a supported Ti_3 cluster on a single layer of MoSe2 (minimum-energy piled-up or vertical arrangement) was studied in r2SCAN+rVV10, where its shortest Ti-Ti distance within the cluster equals 2.23 Å, its shortest distance to a surface Se atom equals 2.38 Å, its net Bader charge on the cluster equals 1.66 e, its net Hirshfeld spin moment on the cluster equals 3.2 μB and its adhesion energy against the free cluster frozen in this shape (positive if bound) equals 3.01 eV.